Compound	Symmetry	System	Theory	Remark	Result	observed
Sn₂NbSe₆	No. 12	at 1.5 GPa	rev-vdW-DF2	-	mean atomic volume 24.3 Å^3/atom	-
Zn₃Hf₂Zr	No. 123	-	PBEsol	-	calculated density 10.21 g cm⁻³; average nearest-neighbour interatomic distance 2.822 Å; a-axis lattice constant 3.267 Å; length of lattice vector c 9.816 Å; average nearest-neighbor distance at the 14-coordinate Hf site 3.011 Å	-
PtRh₂Sc₃	No. 123	-	MS-PBEl	-	formation energy per atom -1.10 eV per atom	-
Al₅GaInP₇	No. 160	-	PBEsol	without LO-TO splitting	highest Γ-point phonon frequency 473 cm⁻¹	-
BiInAu₂Pt	No. 156	-	HSE06	-	DOS within ~0.2 eV of E_F 0.297 states/eV per atom	-
Sn₃SeTe₂	No. 139	+1.5% uniaxial strain along [001]	MS-B86bl	-	mean atomic volume 30.8 Å^3/atom	-
La3AuN3	P4/mmm	-	r²SCAN+SOC	-	mean atomic volume 18.4 Å^3/atom	-
C₁₀H₈ClNO₂S	No. 2	-	LDA	doubtful: it includes the strain energy of another functional's geometry	formation energy per atom -0.13 eV per atom	-
Ag₄Be₂SiGeSe₈	No. 38	-	r2SCAN	-	calculated density 5.399 g cm⁻³; average nearest-neighbour interatomic distance 2.377 Å; a-axis lattice constant 7.559 Å; cell length b 7.556 Å; length of lattice vector c 12.73 Å; average nearest-neighbor distance at the 4-coordinate Se site 2.479 Å	-
TiCo2NiSi5	P3m1	-	LDA	-	DOS within ~0.2 eV of E_F 0.388 states/eV per atom	-
InZnPt₂Mg₂	No. 115	-	r²SCAN+D3(BJ)-ATM	-	formation energy per atom -0.58 eV per atom	-
Sn₂Pb₄ZnMgSe₄S₄	No. 6	at 4 GPa	PBEsol	-	a-axis lattice constant 7.016 Å; cell length b 3.974 Å; length of lattice vector c 13.33 Å; calculated density 7.280 g cm⁻³; average nearest-neighbour interatomic distance 2.705 Å; minimum distance from Se to its nearest neighbors 2.722 Å	-
FeV₂Ti	No. 71	-	HSE06	-	DOS within ~0.2 eV of E_F 0.417 states/eV per atom; average band velocity magnitude at E_F 5.561 10⁵ m/s	-
K₂TeCl₄I₂	No. 139	-	DD-RSH-CAM	-	calculated minimum direct band gap 3.485 eV	-
Ba4Nb2O9	P63/m	-	LC-ωPBE	-	calculated energy gap 10.73 eV	-
GaZnCr₄	No. 129	-	r²SCAN+rVV10	not the ground state; doubtful	electron spin polarization in an energy window around E_F -0.45 %; max. atomic spin moment m_s 2.791 Bohr magnetons	-
Ge₂H₁₂B₂N₂	No. 14	-	r²SCAN+rVV10	doubtful	hole effective mass (harmonic mean over directions) 2.404 m₀	-
Cu2ZnSiS3Te	Cc	-	PET-OMat-S (machine-learned potential)	-	formation energy per atom -0.40 eV per atom	-
SnNiAuAg	No. 156	at 5 GPa	r2SCAN	-	a-axis lattice constant 3.066 Å; length of lattice vector c 8.233 Å; calculated density 11.94 g cm⁻³; average nearest-neighbour interatomic distance 2.624 Å; minimum distance from Sn to its nearest neighbors 2.509 Å; maximum distance from Sn to its first-shell neighbors 2.509 Å	-
InPd₂Zn	No. 225	-	vdW-DF-cx	-	DOS within ~0.2 eV of E_F 0.361 states/eV per atom; average band velocity magnitude at E_F 9.921 10⁵ m/s; G_Hill 21.86 GPa; Hill Young's modulus E_H 62.40 GPa; second-order elastic constant C11 146.7 GPa; second-order elastic constant C12 140.4 GPa	-
CdYCsCl₆	No. 149	-	r²SCAN0	-	calculated energy gap 6.69 eV	-
Pd₂As	No. 36	-3.6% biaxial strain in the (001) plane, other dimensions held	r2SCAN	-	average nearest-neighbour interatomic distance 2.511 Å; minimum distance from As to its nearest neighbors 2.476 Å; maximum distance from As to its first-shell neighbors 2.699 Å	-
Mo₃TiS₂Se₆	No. 156	-	r²SCAN+D3(BJ)	-	mean atomic volume 20.1 Å^3/atom	-
Al₂CoCu₂	No. 139	-	r2SCAN	-	mean atomic volume 12.8 Å^3/atom	-
TiSOCl₆	No. 2	-1% biaxial strain in the (001) plane	rev-vdW-DF2	-	hole effective mass (harmonic mean over directions) 2.425 m₀; strain energy per atom 0.445 meV atom⁻¹; mean in-plane stress σ_∥ (positive = tensile) -0.161 GPa	-
Ag₃CuC₄N₄S₄	No. 1	-	PET-OMAD-S (machine-learned potential)	-	mean atomic volume 17.0 Å^3/atom	-
SnCd₄Te₅	No. 44	-	PET-OMat-S (machine-learned potential)	-	formation energy per atom -0.37 eV per atom	-
YSc2InAs	P4/mmm	-	mBEEF	-	formation energy per atom -0.67 eV per atom	-
V₂SSe₃	No. 31	+3% biaxial strain in the (001) plane	r²SCAN+rVV10	-	maximum distance from Se to its first-shell neighbors 2.596 Å; relative change in the (001) interplanar spacing -3.249 %	-
Cd₃Au₂Y₃	No. 189	-	PET-OMat-S (machine-learned potential)	-	second-order elastic constant C44 32.25 GPa; Poisson's ratio (Voigt–Reuss–Hill average) 0.330; longitudinal acoustic velocity (polycrystalline average) 3.374 km s⁻¹; shear sound speed (polycrystalline) 1.700 km s⁻¹; Debye temperature (elastic) 195.5 K	-
W2VSnSe8	P3m1	-	rMS-RPBEl	doubtful: it includes the strain energy of another functional's geometry	formation energy per atom -0.22 eV per atom	-
BaZrO3	I4/mcm	+4.5% shear strain between [100] and [001]	evGW@r²SCAN	-	calculated energy gap 5.34 eV	unstrained BaZrO3 (cubic perovskite, Pm-3m): band gap 5.3 eV